Compound & Symmetry & Case & Theory & Remark & Result \\
\hline
CH₃C(O)₂CHC(CH₃)O* → CH₃C(CH)O* + CH₃C(O)O* on Ir(211) & - & - & rev-vdW-DF2 & - & C-C distance in the transition state (breaking bond) 2.03 Å; magnitude of the transition state's imaginary frequency (rigid slab) 431 cm-1; net Bader charge on the adsorbate in the transition state -0.98 e; zero-point correction to the forward barrier -0.03 eV \\
reaction (Cp)* → cyclo[CCHCHCHCH]* + H* on Ni-terminated δ-Ni2Si(100) (axes b < a < c) & - & - & harmonic transition-state theory on rev-vdW-DF2 & this method missed its lab check on barriers & log10 of the forward rate constant in s⁻¹ (200 °C) 2.6; log10 of the forward rate constant in s⁻¹ (300 °C) 4.3; log10 of the forward rate constant in s⁻¹ (400 °C) 5.6; log10 of the backward rate constant in s⁻¹ (300 °C, per site at unit coverages) 9.8 \\
O vacancy with added F near the amorphous SiO₂/amorphous InGaZnO₄ interface & - & 0.8 Å into the a-InGaZnO₄ from interface 1 & HSE & one site in one model; a lower structure may be missing; not checked against measurements & binding energy (positive if bound) relative to interstitial F 3.8 Å into the amorphous SiO2 (Fermi level at mid-gap of amorphous InGaZnO4) 2.86 eV; binding energy (positive if bound) relative to interstitial F 3.8 Å into the amorphous SiO2 (Fermi level at the CBM of amorphous InGaZnO4) 2.86 eV \\
amorphous mixed oxide of indium, gallium and zinc in the atomic proportions 5:1:6 & - & O atom (neighbours Zn at 1.97 Å (which has 5 O), In at 2.04 Å (6 O), In at 2.15 Å (5 O), Zn at 2.41 Å (5 O)), melt-quench model no. 4, without defects, 1 eV smearing, energy calibration from the experimental ZnO peak position & LAK with a full core hole on r2SCAN geometries & not checked against measurements; a learned potential made the glass & peak cross-section of the O K-edge absorption (1st of 4 peaks) 0.81 Mb; peak cross-section of the O K-edge absorption (2nd of 4 peaks) 0.74 Mb; peak cross-section of the O K-edge absorption (3rd of 4 peaks) 0.67 Mb; peak cross-section of the O K-edge absorption (4th of 4 peaks) 0.41 Mb \\
homonuclear pair of neutral rhenium atoms in isolation & - & lowest-energy spin-unrestricted solution found & scalar-relativistic r2SCAN & spin-contaminated, so the true ground state's may differ & net number of unpaired spins (0.9 Å apart) 2; net number of unpaired spins (1 Å apart) 2; net number of unpaired spins (1.1 Å apart) 2; net number of unpaired spins (1.3 Å apart) 0.00; net number of unpaired spins (2 Å apart) 2 \\
H on O's site in a stack of amorphous HfO2 between TaN(001) electrodes with 4.8 more O per nm² & - & 1.9 Å from the electrode's outer plane at interface 1, at a site bonded to 2 Hf + 1 Ta, 8.0×10¹³ per cm² & r²SCAN & one site in one model; the defect moves or rebonds away from this site; not checked against measurements & formation energy at the electrode's Fermi level (against H2 molecules and O2 molecules) 3.92 eV \\
Cu_5/SiO₂(101) (α-cristobalite, 4.9 Si-H nm⁻²) & - & prior to any reaction with the substrate & r2SCAN+rVV10 & this method missed its lab check; rests on an intact structure that is metastable against reacting with the surface; the program warned about an electronic state; the flat form may be barely stable, or a saddle; the flat form isn't level & energy of the heaped or upright form less the flat-lying form -0.86 eV \\
CH₃C(O)OOH + SiHF₂(SiH₃) reaction yielding CH₃COOH + SiF₂(OH)(SiH₃) in water & - & undissociated species, c = 1 mol/L, pure H2O as implicit solvent only & LC-ωPBE-D3(BJ)/SMD//B3LYP-D4 & checked against only a few measurements & Gibbs energy of reaction at 25 °C -459.6 kJ/mol \\
GaAs & - & vacancy on the gallium sublattice (V_Ga), total magnetic moment 1 μB for q = -2 and 0 μB for q = -3 & r2SCAN + one-dimensional multiphonon theory with HSE06 coupling & such values missed their lab check badly, and real capture can be far faster & direct multiphonon capture cross-section at 300 K (electron capture at charge -2) 6.7e-19 cm² \\
pseudomorphic Ta overlayer on Al(110) & - & - & rev-vdW-DF2 & the same calculation in r2SCAN+rVV10 missed its lab check on wetting & energy per atom to add monolayer 1 from the unstrained bulk metal (negative if it wets) 1.24 eV; energy per atom to add monolayer 2 from the unstrained bulk metal -0.02 eV; energy per atom to add monolayer 3 from the unstrained bulk metal 0.24 eV; change in surface energy from the first monolayer, against the bulk metal 1.72 J/m²; binding energy per atom of the first monolayer against free atoms (positive if bound) 7.02 eV; energy per atom to bury the first monolayer under the substrate's top layer -1.51 eV \\
hydroxylated (0001) surface of hexagonal La₂O₃ with 10.0 OH groups per nm² & - & C atom (in C4H12HfN2; bonded to 3 H and N; one of 4 alike) of the adsorbed product of the step O-H* + O-Hf(NMe2)3* → (O)2Hf(NMe2)2* + HNMe2 (earlier: Hf(NMe2)4 binds at O-H and loses NMe2 as HNMe2), at a coverage of 0.83/nm² & HSE06 ΔSCF on r2SCAN+rVV10 geometries & its lab check passed, but had no case like this; one of several forms of this termination; the surface is metastable, as it has a lower form; the product may have lower forms; a little less sure, as it converged slowly & core-level C 1s binding energy (from the vacuum level of the adsorbate-free surface, calibrated to one measured line) 289.38 eV \\
pristine TiN (100) facet & - & F atom (bonded to Mo; 3.9 Å above the adsorbate-free surface's top heavy atom) of intact adsorbed MoF6, at a coverage of 0.86/nm² & RPBE ΔSCF on r2SCAN+rVV10 geometries & not checked against measurements & core-level F 1s binding-energy shift (relative to F bonded to Mo in gaseous MoF6, after adding the adsorbate-free surface's work function) -7.39 eV \\
sapphire (Al₂O₃) & - & defect pair of fluorine substituting for oxygen and magnesium substituting for aluminum (F_O–Mg_Al), lowest-energy structure taken separately for each charge & DD-r2SCAN & not checked against measurements & relaxation volume (charge 0) 4.5 Å³; slope of the formation energy with tensile biaxial strain in the (001) plane (charge 0) -126 meV/%; slope of the formation energy with tensile strain under uniaxial stress along [100] (charge 0, minimum over orientations) -68 meV/%; slope of the formation energy with tensile strain under uniaxial stress along [100] (charge 0, maximum over orientations) -21 meV/% \\
a-In-Zn-O (cation ratio In:Zn = 1:3) & - & O atom (bonded to 3 Zn; to 4 Zn without the defect; 1.62 Å from the defect) at an O vacancy holding two H (charge +2; as one H on metal and a hydroxyl; the missing O was bonded to 1 In and 3 Zn; nearest metals Zn at 1.9 Å, Zn at 1.9 Å, In at 2.4 Å, Zn at 2.5 Å and Zn at 3.0 Å) & LAK on r2SCAN geometries & such values missed their lab check; a learned potential made the glass; the sign means little, as η is near 1 & quadrupole coupling C_Q of ¹⁷O -3.29 MHz \\
4H-SiC & - & platinum substituting for silicon (Pt_Si), at a hexagonal (h) Si lattice site, total spin moment 2 μB in the 0 charge state and 3 μB in the -1 charge state & r2SCAN + one-dimensional multiphonon theory with HSE06 coupling & the spin is unsure; from an extrapolated curve; other routes probably dominate; such values missed their lab check badly, and real capture can be far faster & direct multiphonon capture cross-section at 300 K (hole capture at charge -1) 2.5e-20 cm² \\
InGaZnO₄ & P2/m & defect pair of aluminum substituting for zinc and a vacancy on the indium sublattice (Al_Zn–V_In), Ga and Zn ordered in rows, charge -1, spin 1/2, on the In site with 6 O at a mean 2.19 Å, about Cs symmetry, nucleus: Ga with 5 O at 1.87 to 2.17 Å, 3.7 Å from the atom with the most spin, mean of 2 alike & HSE & the isotropic part lacks core polarization & isotropic ⁶⁹Ga hyperfine coupling a -2.84 MHz; axial ⁶⁹Ga hyperfine coupling b (A∥ = a + 2b) 0.38 MHz \\
GaN & P6₃mc & Ga-site Na at an a+c mixed threading dislocation (TMD), slip vector 1/3⟨11-23⟩, slip plane (1-100), line sense [0001], minimum-energy core found, single defect in a cell 10.4 Å long along the line & HSE06 on r2SCAN geometries & not checked against measurements & transition level above the bulk valence band (0/-1, in the bulk) 0.97 eV; transition level above the bulk valence band (-1/-2, in the bulk) 1.07 eV \\
amorphous mixed oxide of indium, gallium and zinc in the atomic proportions 10:1:1 & - & In atom (bonded to 5 O; to 6 O without the defect; 3.15 Å from the defect) at interstitial H (charge -1; as H on metal; nearest metals In at 1.8 Å, In at 2.1 Å, In at 2.9 Å, In at 2.9 Å and In at 3.2 Å) & r²SCAN & not checked against measurements; a learned potential made the glass; usually not the lowest form at this charge; without the cell's charged background, about 0.2 eV higher per unit of positive charge; with the core hole its sign may differ & initial-state In 1s binding-energy shift (relative to its element's mean in the defect-free film) 0.15 eV; initial-state In 1s binding-energy shift (relative to the same atom without the defect) 0.37 eV \\
zinc blende GaN with Ca on 8.33% of the cation sites and Ge on 8.33% of the cation sites & - & stress-free, one quasi-random Ga40Ca4Ge4N48 cell & HSE06 on r2SCAN+rVV10 geometries & this method missed its lab check & computed band gap (counting any defect levels) 2.48 eV \\
the reaction CHC(O)CHC(C)O* + O* → CC(O)CHC(C)O* + OH* on Mo(111) & - & - & RPBE//rev-vdW-DF2 & - & activation barrier from the separately adsorbed reactants 1.08 eV \\
second transition state in the aqueous cleavage of the Si-C bond of Si(OH)3-CH3 (a cluster model of a low-k organosilicate) by OH⁻ & - & 3 further explicit waters, etchant at 1 mol/L, associative path; at this point: Si-C breaks and H transfer & ωB97M-V/SMD//B3LYP-D4 & - & Si-C Wiberg bond order (bond to the leaving group) 0.19; intrinsic atomic orbital charge on the central Si 1.88 e; intrinsic atomic orbital charge on the leaving C -1.08 e \\
aqueous-phase ligand substitution step [TiF₅(OH)]²⁻ + HF ⇄ [TiF₆]²⁻ + H₂O & - & - & ωB97M-V/SMD//B3LYP-D4 with 12 explicit outer waters plus a DLPNO-CCSD(T) correction found without them & not checked against measurements, and ωB97M-V/SMD's mean absolute error on binding constants is 1.8 log units & log10 of the equilibrium constant at 25 °C 5.9 \\
clean Cu(111) vs. amorphous HfO₂ with 6.7 OH/nm² & - & initial uptake of methoxo(methyl)bis(methylcyclopentadienyl)hafnium after the inhibitor pyridine (100 Pa; a layer with a one-molecule gap in each cell wherever it stays), P_prec = 10 Pa & transition-state theory on rev-vdW-DF2//r2SCAN+rVV10 (no better than guessing on published processes) & this method missed its lab check on sticking probabilities; first steps on ideal surfaces, not a film's selectivity; one patch of a glass that a learned potential made; the limits are for a further step that takes 1 s or no time; this approach missed its lab check on selectivity; uptake on Cu(111) may be too low; uptake on HfO2 may be too low & lower limit of log10 of the uptake rate on Cu(111) over that on HfO2 (150 °C) -7.8; lower limit of log10 of the uptake rate on Cu(111) over that on HfO2 (250 °C) -6.5; lower limit of log10 of the uptake rate on Cu(111) over that on HfO2 (350 °C) -5.3; upper limit of log10 of the uptake rate on Cu(111) over that on HfO2 (150 °C) 0.4; upper limit of log10 of the uptake rate on Cu(111) over that on HfO2 (250 °C) 0.2; upper limit of log10 of the uptake rate on Cu(111) over that on HfO2 (350 °C) 0.3 \\
O vacancy in the vicinity of the a-SiO₂/a-ZrO₂ interface & - & 2.7 Å from interface 1 on the amorphous ZrO₂ side, bonded to 3 Zr atoms, EF at the valence-band top of amorphous ZrO₂, relative to molecular O₂ & HISS & one site in one model; includes a wider rearrangement of the stack; not converged with the cell's size; not checked against measurements & formation energy (charge +1) 0.70 eV; formation energy (charge 0) 6.13 eV \\
tetragonal (P42/nmc) HfO₂:Al with Al at a cation-site fraction of 6.25% and compensating V_O at an O-site fraction of 1.56% & - & film constrained in plane to the (111) net of the polar phase, biaxially strained by -1%, own lowest-energy orientation, alloy modeled by one Hf₃₀Al₂O₆₃ SQS & r2SCAN+rVV10 & the tetragonal cell is distorted, and is tetragonal only on average & density 10.124 g/cm³; effective polar phonon frequency 265 cm-1 \\
amorphous mixed oxide of indium, gallium and zinc in the atomic proportions 4:2:3 & - & mean spectrum of 8 random O atoms, melt-quench model no. 4, without defects, 1 eV smearing, energy calibration from the experimental ZnO peak position & r2SCAN with half a core hole & not checked against measurements; a learned potential made the glass & peak cross-section of the O K-edge absorption (the only peak) 0.97 Mb \\
interstitial H near the interface of amorphous HfO2 on amorphous In3GaZn2O8 & - & 0.1 Å into the amorphous HfO2 from interface 2, bonded to 1 O at charge +1, bonded to 1 Hf + 1 In at charge -1 & HSE & one site in one model; one charge is only metastable; this method missed its lab check; includes rebonding & vertical level above valence band of amorphous In3GaZn2O8 (charge 0 to +1) 0.35 eV; relaxation energy after the vertical transition (charge 0 to +1) 5.02 eV; mass-weighted displacement ΔQ between the charge states (+1/0) 6.3 amu^½ Å \\
the aqueous cleavage of the Ge-Si bond of GeH(SiH3)F-SiH3 (a cluster model of SiGe) by water & - & 3 further explicit waters, in pure water, an alternative to the lowest path found, direct path with no adduct & ωB97M-V/SMD//B3LYP-D4 & this method missed its lab check; ωB97M-V's barriers for Ge and SiGe are far above those from measured etch rates & Gibbs energy barrier at 25 °C (largest rise from the reactants or any minimum reached first) 167.5 kJ/mol \\
gaseous SiMe3Br & - & name: bromotrimethylsilane & ωB97M-V//ωB97X-D3(BJ) & - & Br 4p share of the orbital emptied by vertical ionization 75 %; C 2p share of the orbital emptied by vertical ionization 19 %; root-mean-square radius of the orbital emptied by vertical ionization 1.9 Å \\
an extra H atom in amorphous MoN & - & mean over cells, at the highest saddle of the easiest endless path & r²SCAN & a learned potential made the glass & distance from H to the nearest host atom 1.57 Å; coordination number of H 3.7 \\
freestanding (111)-oriented ZrO₂ thin film 5 cation layers thick, cut from the ferroelectric orthorhombic Pca2_1 phase & - & polar direction c, strained -1.5% along both in-plane directions, compensating ions added per 44 Å² cell: 1 OH⁻ on the positive side, 1 H⁺ on the negative side & r2SCAN+rVV10 & not checked against measurements & mean bond length of O bound to 2 cations (at the polarization's negative face) 2.00 Å; mean Bader charge of O bound to 2 cations (at the polarization's negative face) -1.28 e; mean bond length of O bound to 3 cations (at the polarization's negative face) 2.14 Å; mean Bader charge of O bound to 3 cations (at the polarization's negative face) -1.34 e; mean bond length of O bound to 4 cations (at the polarization's negative face) 2.18 Å; mean Bader charge of O bound to 4 cations (at the polarization's negative face) -1.34 e \\
SiH₂I₂_ads → SiHI₂_ads + H_ads on silicon-terminated NiSi₂(111) & - & - & harmonic transition-state theory on optB88-vdW//rev-vdW-DF2 & the same calculation in rev-vdW-DF2 missed its lab check on barriers & log10 of the forward rate constant in s⁻¹ (200 °C) 6.5; log10 of the forward rate constant in s⁻¹ (300 °C) 7.7; log10 of the forward rate constant in s⁻¹ (400 °C) 8.5; log10 of the backward rate constant in s⁻¹ (300 °C, per site at unit coverages) 0.3; log10 of the reaction probability per collision from the gas (300 °C) -3.9 \\